DFT results

When Nb3NiAl3Si2 [P-62m, hexagonal] is calculated with r²SCAN, the electrons per atom (filled shells, Nb 4d) is 4.6, the band centre from the Fermi level (filled shells, Nb 4d) is -2.62 eV, the electrons per atom (filled shells, Ni 3d) is 8.9, the band centre from the Fermi level (filled shells, Ni 3d) is -2.77 eV, the electrons per atom (filled shells, Al 3p) is 2.2 and the band centre from the Fermi level (filled shells, Al 3p) is -4.38 eV.
When CsRbTl2Cl8 [I-4, tetragonal] is calculated with r2SCAN+rVV10, the electrons per atom (filled shells, Tl 6p) is 1.3, the electrons per atom (filled shells, Cl 3p) is 5.5 and the band centre from the valence band top (filled shells, Cl 3p) is -0.83 eV.
When BaIn4Sn2 [P42/mnm, tetragonal] is calculated with r²SCAN, the electrons per atom (filled shells, Ba 5p) is 6.0, the band centre from the Fermi level (filled shells, Ba 5p) is -14.47 eV, the electrons per atom (filled shells, In 5s) is 1.3, the band centre from the Fermi level (filled shells, In 5s) is -4.84 eV, the electrons per atom (filled shells, In 5p) is 1.8 and the band centre from the Fermi level (filled shells, In 5p) is -3.68 eV.
When Sr3Pr2UP6 [C2/m, monoclinic] is calculated with r2SCAN+rVV10, the electrons per atom (filled shells, Pr 5d) is 2.0, the electrons per atom (filled shells, U 6d) is 3.0, the electrons per atom (filled shells, U 5f) is 2.7, the band centre from the valence band top (filled shells, U 5f) is -0.68 eV, the electrons per atom (filled shells, P 3p) is 4.1 and the band centre from the valence band top (filled shells, P 3p) is -1.31 eV.
We ran r2SCAN+rVV10 on C8H12N2O3 [P21, monoclinic] and found that its electrons per atom (filled shells, C 2p) is 2.6, its band centre from the valence band top (filled shells, C 2p) is -5.16 eV, its electrons per atom (filled shells, H 1s) is 0.7, its band centre from the valence band top (filled shells, H 1s) is -5.43 eV, its electrons per atom (filled shells, O 2p) is 4.7 and its band centre from the valence band top (filled shells, O 2p) is -2.97 eV.
We ran r²SCAN on LuAl [Pbcm, orthorhombic] and found that its electrons per atom (filled shells, Lu 5d) is 2.1, its band centre from the Fermi level (filled shells, Lu 5d) is -1.90 eV, its electrons per atom (filled shells, Lu 4f) is 14, its band centre from the Fermi level (filled shells, Lu 4f) is -4.96 eV, its electrons per atom (filled shells, Al 3p) is 2.3 and its band centre from the Fermi level (filled shells, Al 3p) is -2.62 eV.
We ran r²SCAN on Eu2RhPdGa4 [Amm2, orthorhombic] and found that its electrons per atom (filled shells, Pd 4d) is 9.2, its band centre from the Fermi level (filled shells, Pd 4d) is -3.65 eV, its electrons per atom (filled shells, Ga 4s) is 1.1, its band centre from the Fermi level (filled shells, Ga 4s) is -6.48 eV, its electrons per atom (filled shells, Ga 4p) is 2.0 and its band centre from the Fermi level (filled shells, Ga 4p) is -2.76 eV.
We ran r²SCAN on MgHfRh2Ga2 [P-3m1, trigonal] and found that its electrons per atom (filled shells, Hf 5d) is 3.0, its band centre from the Fermi level (filled shells, Hf 5d) is -2.76 eV, its electrons per atom (filled shells, Rh 4d) is 8.4, its band centre from the Fermi level (filled shells, Rh 4d) is -2.66 eV, its electrons per atom (filled shells, Ga 4s) is 1.2 and its band centre from the Fermi level (filled shells, Ga 4s) is -7.15 eV.
We ran r²SCAN on Na2HgCdF8 [P-1] and found that its electrons per atom (filled shells, Hg 5d) is 9.4, its band centre from the Fermi level (filled shells, Hg 5d) is -5.45 eV, its electrons per atom (filled shells, Cd 4d) is 9.8, its band centre from the Fermi level (filled shells, Cd 4d) is -5.85 eV, its electrons per atom (filled shells, F 2p) is 5.6 and its band centre from the Fermi level (filled shells, F 2p) is -2.20 eV.
When Rb3VTe3Se [R3m, rhombohedral] is calculated with r2SCAN+rVV10, the electrons per atom (filled shells, Te 5p) is 4.8, the band centre from the valence band top (filled shells, Te 5p) is -1.39 eV, the electrons per atom (filled shells, Se 4p) is 4.7 and the band centre from the valence band top (filled shells, Se 4p) is -2.03 eV.
We ran r²SCAN on Hf2ZrCoCu2Al3 [Amm2, orthorhombic] and found that its electrons per atom (filled shells, Hf 5d) is 3.1, its band centre from the Fermi level (filled shells, Hf 5d) is -2.05 eV, its electrons per atom (filled shells, Zr 4d) is 3.1, its band centre from the Fermi level (filled shells, Zr 4d) is -1.88 eV, its electrons per atom (filled shells, Co 3d) is 8.0 and its band centre from the Fermi level (filled shells, Co 3d) is -1.62 eV.
When C7H10N2O2 [P-1, triclinic] is calculated with r2SCAN+rVV10, the electrons per atom (filled shells, C 2p) is 2.6, the band centre from the valence band top (filled shells, C 2p) is -4.24 eV, the electrons per atom (filled shells, H 1s) is 0.7, the band centre from the valence band top (filled shells, H 1s) is -4.70 eV, the electrons per atom (filled shells, O 2p) is 4.7 and the band centre from the valence band top (filled shells, O 2p) is -2.87 eV.
We ran r2SCAN+rVV10 on C2H6ClCuSe [P21/c] and found that its electrons per atom (filled shells, Cu 3d) is 9.8, its band centre from the valence band top (filled shells, Cu 3d) is -1.25 eV, its electrons per atom (filled shells, C 2p) is 3.4, its electrons per atom (filled shells, H 1s) is 0.6, its band centre from the valence band top (filled shells, H 1s) is -6.35 eV and its electrons per atom (filled shells, Se 4p) is 4.0.
We ran r²SCAN on LaMgAuZn2 [Imm2] and found that its electrons per atom (filled shells, La 5d) is 2.6, its band centre from the Fermi level (filled shells, La 5d) is -2.16 eV, its electrons per atom (filled shells, La 4f) is 0.2, its band centre from the Fermi level (filled shells, La 4f) is -1.66 eV, its electrons per atom (filled shells, Au 5d) is 9.7 and its band centre from the Fermi level (filled shells, Au 5d) is -5.09 eV.
We ran r²SCAN on PdRh2S4 [Fd-3m] and found that its electrons per atom (filled shells, Pd 4d) is 8.9, its band centre from the Fermi level (filled shells, Pd 4d) is -2.93 eV, its electrons per atom (filled shells, Rh 4d) is 7.8, its band centre from the Fermi level (filled shells, Rh 4d) is -2.94 eV, its electrons per atom (filled shells, S 3p) is 4.4 and its band centre from the Fermi level (filled shells, S 3p) is -4.23 eV.
When Sm2NiSnO6 [P21/c, monoclinic] is calculated with r2SCAN+U, the electrons per atom (filled shells, Sn 5p) is 0.9, the band centre from the valence band top (filled shells, Sn 5p) is -4.09 eV, the electrons per atom (filled shells, O 2p) is 5.0 and the band centre from the valence band top (filled shells, O 2p) is -2.36 eV.
We ran r2SCAN+rVV10 on LiTlPb2I6 [R3] and found that its electrons per atom (filled shells, I 5p) is 5.3 and its band centre from the valence band top (filled shells, I 5p) is -1.61 eV.
We ran r²SCAN on TlHg3F7 [C2/m, monoclinic] and found that its electrons per atom (filled shells, F 2p) is 5.7 and its band centre from the valence band top (filled shells, F 2p) is -2.85 eV.
When HfNb3Mn4 [P4/mmm, tetragonal] is calculated with r²SCAN, the electrons per atom (filled shells, Hf 5d) is 3.2, the band centre from the Fermi level (filled shells, Hf 5d) is -2.20 eV, the electrons per atom (filled shells, Nb 4d) is 4.3, the band centre from the Fermi level (filled shells, Nb 4d) is -2.40 eV, the electrons per atom (filled shells, Mn 3d) is 5.9 and the band centre from the Fermi level (filled shells, Mn 3d) is -1.46 eV.
When C8H5FeNO2S [P21/m, monoclinic] is calculated with r2SCAN+rVV10, the electrons per atom (filled shells, C 2p) is 2.6, the band centre from the valence band top (filled shells, C 2p) is -5.53 eV, the electrons per atom (filled shells, O 2p) is 4.4, the band centre from the valence band top (filled shells, O 2p) is -6.79 eV, the electrons per atom (filled shells, S 3p) is 4.3 and the band centre from the valence band top (filled shells, S 3p) is -1.70 eV.
When La2Pt3CuGe4 [P-4m2, tetragonal] is calculated with r²SCAN, the electrons per atom (filled shells, Cu 3d) is 9.7, the band centre from the Fermi level (filled shells, Cu 3d) is -3.11 eV, the electrons per atom (filled shells, Ge 4s) is 1.4, the band centre from the Fermi level (filled shells, Ge 4s) is -9.02 eV, the electrons per atom (filled shells, Ge 4p) is 2.8 and the band centre from the Fermi level (filled shells, Ge 4p) is -3.52 eV.
We ran r²SCAN on Y2Pt4Ga3Al [P-4m2, tetragonal] and found that its electrons per atom (filled shells, Y 4d) is 1.9, its band centre from the Fermi level (filled shells, Y 4d) is -2.80 eV, its electrons per atom (filled shells, Pt 5d) is 9.0, its band centre from the Fermi level (filled shells, Pt 5d) is -3.89 eV, its electrons per atom (filled shells, Ga 4s) is 1.2 and its band centre from the Fermi level (filled shells, Ga 4s) is -7.26 eV.
When CsCoPuSe3 [Cmcm] is calculated with r2SCAN+rVV10, the electrons per atom (filled shells, Cs 5p) is 6.0, the band centre from the Fermi level (filled shells, Cs 5p) is -8.84 eV, the electrons per atom (filled shells, Co 3d) is 7.5, the band centre from the Fermi level (filled shells, Co 3d) is -2.78 eV, the electrons per atom (filled shells, Pu 6d) is 2.3 and the electrons per atom (filled shells, Pu 5f) is 5.3.
We ran r2SCAN+U on Rb6NiSi2O8 [P-1, triclinic] and found that its electrons per atom (filled shells, O 2p) is 5.2 and its band centre from the valence band top (filled shells, O 2p) is -2.47 eV.
When NbNi2Ir [Cmcm, orthorhombic] is calculated with r²SCAN, the electrons per atom (filled shells, Nb 4d) is 4.3, the band centre from the Fermi level (filled shells, Nb 4d) is -3.53 eV, the electrons per atom (filled shells, Ni 3d) is 8.8, the band centre from the Fermi level (filled shells, Ni 3d) is -2.21 eV, the electrons per atom (filled shells, Ir 5d) is 8.0 and the band centre from the Fermi level (filled shells, Ir 5d) is -3.62 eV.
We ran r²SCAN on NiPd2As4 [C2/m] and found that its electrons per atom (filled shells, As 4p) is 3.4 and its band centre from the Fermi level (filled shells, As 4p) is -3.99 eV.
When Cs4K3Au3O2 [Immm] is calculated with r²SCAN, the electrons per atom (filled shells, O 2p) is 5.4 and the band centre from the valence band top (filled shells, O 2p) is -0.77 eV.
We ran r²SCAN on BaSr(SeO4)2 [R-3, rhombohedral] and found that its electrons per atom (filled shells, Ba 5p) is 6.0, its band centre from the valence band top (filled shells, Ba 5p) is -9.95 eV, its electrons per atom (filled shells, Se 4p) is 1.4, its band centre from the valence band top (filled shells, Se 4p) is -4.84 eV, its electrons per atom (filled shells, O 2p) is 4.9 and its band centre from the valence band top (filled shells, O 2p) is -1.77 eV.
When MnFe2InC [C2/m, monoclinic] is calculated with r²SCAN, the electrons per atom (filled shells, In 5p) is 2.6, the band centre from the Fermi level (filled shells, In 5p) is -3.50 eV, the electrons per atom (filled shells, C 2p) is 3.6 and the band centre from the Fermi level (filled shells, C 2p) is -4.86 eV.
We ran r2SCAN+U on Ag3PuBr7 [Cm, monoclinic] and found that its electrons per atom (filled shells, Ag 4d) is 9.9, its band centre from the valence band top (filled shells, Ag 4d) is -2.38 eV, its electrons per atom (filled shells, Pu 6d) is 2.3, its electrons per atom (filled shells, Pu 5f) is 5.0, its band centre from the valence band top (filled shells, Pu 5f) is -2.32 eV and its electrons per atom (filled shells, Br 4p) is 5.3.
When PbBiVO5 [P-1, triclinic] is calculated with r²SCAN, the electrons per atom (filled shells, Bi 6p) is 1.3, the band centre from the valence band top (filled shells, Bi 6p) is -3.41 eV, the electrons per atom (filled shells, V 3d) is 3.0, the band centre from the valence band top (filled shells, V 3d) is -3.42 eV, the electrons per atom (filled shells, O 2p) is 4.9 and the band centre from the valence band top (filled shells, O 2p) is -2.46 eV.
When Tl2Zn3TcF12 [R-3m, rhombohedral] is calculated with r²SCAN, the electrons per atom (filled shells, Tl 6s) is 1.9, the band centre from the valence band top (filled shells, Tl 6s) is -2.96 eV, the electrons per atom (filled shells, Tl 6p) is 0.4, the band centre from the valence band top (filled shells, Tl 6p) is -3.32 eV, the electrons per atom (filled shells, Zn 3d) is 9.9 and the band centre from the valence band top (filled shells, Zn 3d) is -3.54 eV.